Simulation summary

As measured, Fe (α, Im-3m) has a vacancy formation energy of 1.6 eV (paramagnetic).
Q: What does r2SCAN give for a neutral vacancy (VFe) in bcc Fe (Fe-rich limit)?
A: The E_f is 2.01 eV.

Q: What does r2SCAN give for a neutral S vacancy in Ta3S2 in Aem2 (site 8d at 0.17 0.04 0.88, S-rich)?
A: The E_f is 3.41 eV.

Q: What does r2SCAN give for a neutral oxygen vacancy (VO) in orthorhombic LaScO3 in Pnma (4c site (0.47, 0.25, 0.6), under O-rich conditions)?
A: The E_f is 6.89 eV.

Q: What does r2SCAN give for a neutral zirconium vacancy (VZr) in ZrCuSn in Pnma (Zr-rich limit)?
A: The E_f is 2.27 eV.

Task: estimate the r2SCAN result for a neutral B vacancy in LiBH4 in Pnma (B-rich).
Answer: E_f 3.59 eV

Task: estimate the r2SCAN result for a neutral Al vacancy in Cu2Al3 in P-3m1 (site 2d at 1/3 2/3 0.65, Al-rich) (remark: ends as Cu on Al's site beside a vacancy of Cu).
Answer: E_f 0.48 eV

Q: What does r2SCAN give for a neutral Y vacancy in Y3Sc2Al3O12 in Ia-3d (Y-rich)?
A: The E_f is 15.16 eV.

Task: estimate the r2SCAN+rVV10 result for a neutral P vacancy in Zn2Sn2As3P in C2 (P-rich).
Answer: E_f 2.07 eV